We ran RPBE on r2SCAN geometries on a recoiling W atom in WSe2 (tungsten diselenide) (2H polytype, 6-fold Se-coordinated, 150-atom supercell at 0 K, r2SCAN+rVV10 lattice constants, recoil along [-0.32 1 -0.68 -0.47], 16° from the nearest bond direction, impact parameter 0.7 Å to the Se atom 2.4 Å ahead, single trajectory at a 29.7 eV recoil) (remark: not checked against measurements) and found that its potential energy over the perfect crystal's (at the trajectory's highest frame) is 22.05 eV.
When In-Gd codoped zincblende AlN with 4.17% and 4.17% of the cations replaced, respectively (zero stress, one Al44In2Gd2N48 special quasirandom structure (SQS)) is calculated with HSE06 on r2SCAN+rVV10 geometries (remark: this method missed its lab check; 4f levels left out), the calculated band gap (counting any defect levels) is 4.27 eV.
When a Ga atom (bonded to 4 O; 3.69 Å from the defect) at an O vacancy holding one H (charge -1; as H on metal; the missing O was bonded to 1 In, 2 Ga and 1 Zn; nearest metals Zn at 1.6 Å, Ga at 2.0 Å, Ga at 2.1 Å, In at 2.5 Å and Ga at 2.9 Å) in amorphous oxide with a metal composition of In:Ga:Zn = 2:3:1 is calculated with r2SCAN (remark: not checked against measurements; a learned potential made the glass; it may ionize in a larger cell; metals trap two of the electrons, and in HSE06 such forms are almost never as stable as charge +1; without the cell's charged background, about 0.2 eV higher per unit of positive charge; with the core hole its sign may differ), the initial-state Ga 1s binding-energy shift (relative to its element's mean in the defect-free film) is -0.22 eV and the initial-state Ga 1s binding-energy shift (relative to the same atom without the defect) is 0.07 eV.
When Mg incorporated on the C sublattice (Mg_C) in β-silicon carbide (neutral, Mg relaxed off-center, resembling a vacancy-interstitial pair) is calculated with PBEsol (partly with r2SCAN force constants) + T-matrix (remark: not checked against measurements; from a small supercell, whose images affect the defect strongly), the lowest resonant phonon-scattering frequency (sharp or broad, from the scattering phase shifts) is 4.4 THz.
We ran r2SCAN+rVV10 on the band of the rock of CH3 bonded to N (the highest in wavenumber of 3 such; 3 modes per cell) at the reacting site after the step Hf-O-H* + Hf(NMe2)4 → Hf-O-Hf(NMe2)3* + HNMe2 (earlier: HfCl4 binds at O-H and loses Cl as HCl, then H2O replaces the grafted group's Cl with OH, releasing HCl (three times)) on OH-terminated α-cristobalite SiO2(101) with 4.9 single Si-OH groups per nm² (1.6 nm² surface cell) (remark: the product may have lower forms) and found that its share of the named motion in the band is 67 %.
We ran B3LYP-D4/C-PCM on Ge-Si bond oxidation by H2O2 + HF in water (SiGe, cluster model Ge(SiH3)2(OH)-SiH3) (3 additional explicit water molecules, 1 M preassociated etchant, stepwise oxidation) (remark: this method missed its lab check; ωB97M-V's barriers for Ge and SiGe are far above those from measured etch rates) and found that its Gibbs energy rise at 25 °C (between the two points that set ωB97M-V's barrier) is 61.9 kJ/mol.
When Cd incorporated on the Al sublattice (Cd_Al) in alpha-alumina (charge 0, spin 1/2, about C1 symmetry, nucleus: O with 3 Al at 1.82 to 1.95 Å and 1 Cd at 2.23 Å, 2.67 Å from the atom with the most spin) is calculated with DD-PBE0 on HSE06 geometries, the isotropic ¹⁷O hyperfine coupling a is -4.97 MHz, the axial ¹⁷O hyperfine coupling b (A∥ = a + 2b) is -9.41 MHz and the net spin on the atom (in its Voronoi cell) is 0.051 electrons.
We ran r2SCAN on an O atom (bonded to 2 In and 2 Zn; 3.15 Å from the defect) at interstitial H (charge -1; as H on metal; nearest metals In at 1.8 Å, In at 1.9 Å, Zn at 2.6 Å, In at 3.2 Å and Zn at 3.5 Å) in a-InZnO (In:Zn = 2:1) (remark: not checked against measurements; a learned potential made the glass; usually not the lowest form at this charge; without the cell's charged background, about 0.2 eV higher per unit of positive charge; with the core hole its sign may differ) and found that its initial-state O 1s binding-energy shift (relative to its element's mean in the defect-free film) is 0.06 eV and its initial-state O 1s binding-energy shift (relative to the same atom without the defect) is -0.13 eV.
We ran HSE06 on r2SCAN+rVV10 geometries on polar orthorhombic (Pca21) Hf0.5Zr0.5O2 with La on 12.5% of the cation sites and compensating vacancies on 3.12% of the O sites ((111) film at 0% biaxial strain, one quasi-random Hf14Zr14La4O62 cell, lowest unconstrained path found for polarization reversal in 32 formula units) (remark: the saddle is unconfirmed) and found that its calculated band gap (at the transition state) is 5.24 eV.
We ran r2SCAN with semicore states on the 24 Ga atoms in a-InGaO (In:Ga = 2:1) (sample 4, generated by quenching, no defect introduced) (remark: such values missed their lab check; a learned potential made the glass) and found that its mean size of the quadrupole coupling C_Q of ⁷¹Ga (over all) is 19.7 MHz, its mean size of the quadrupole coupling C_Q of ⁷¹Ga (over the 7 bonded to 4 O) is 21.5 MHz and its mean size of the quadrupole coupling C_Q of ⁷¹Ga (over the 16 bonded to 5 O) is 19.4 MHz.
When HCOOH* → COOH* + H* on Ru(0001) with 1.9 chd per nm² (1.59 nm² cell, chd: 1,3-cyclohexadiene) is calculated with harmonic transition-state theory on optB88-vdW//rev-vdW-DF2 (remark: the same calculation in rev-vdW-DF2 missed its lab check on clean surfaces' barriers; any barrier to entering the layer is left out), the log10 of the reaction probability per collision from the gas (300 °C, if the layer doesn't block it) is 0.0.
We ran transition-state theory on HSE06-D3(BJ)//r2SCAN+rVV10 on the reaction Si-H* + VO(OiPr)3 → Si-VO(OiPr)2* + iPrOH (ligand exchange on a hydrogen-ended surface) on Si(100)-(2×1)-H with singly H-terminated dimer atoms (1.18 nm² supercell) (remark: not checked against measurements; crowded by its periodic images) and found that its log10 of the rate constant of crossing the barrier in s⁻¹ (from the adsorbed state, 100 °C) is -7.1, its log10 of the rate constant of crossing the barrier in s⁻¹ (from the adsorbed state, 200 °C) is -2.9, its log10 of the rate constant of crossing the barrier in s⁻¹ (from the adsorbed state, 300 °C) is -0.2 and its log10 of the rate constant of crossing the barrier in s⁻¹ (from the adsorbed state, 400 °C) is 1.8.